First-principles data

Calculations on CsIO₃ (caesium iodate) (#160) ((0001) in-plane biaxial strain of -1.6%) with BLYP yield a mh* (harmonic average over directions) of 0.968 mₑ, a ΔE vs. the undeformed cell of 1.558 meV per atom and a mean in-plane normal stress in the tension-positive convention of -0.711 GPa.

Calculations on Al₂NP (#8) with DFT (LDA) yield a mh* (harmonic average over directions) of 0.429 mₑ.

Calculations on Ge₃SeTe₂ (#156) with DFT-PBEsol (remark: doubtful) yield a mh* (harmonic average over directions) of 0.078 mₑ.

With DFT-r2SCAN, we obtain for BeCd₃S₄ (#121) a mh* (harmonic average over directions) of 0.430 mₑ.